Crystal; Functional; Grain boundary specific resistivity [fΩ m²]
a (10-14) grain boundary in Ru with S in hole 1; r²SCAN (CP2K, on a learned potential's structure); 0.5745
Σ17(410) boundary in molybdenum whose interstice 1 is occupied by oxygen; LDA (SIESTA, unrelaxed, basis: double-ζ polarised, transmission mesh ang: 130); 0.7872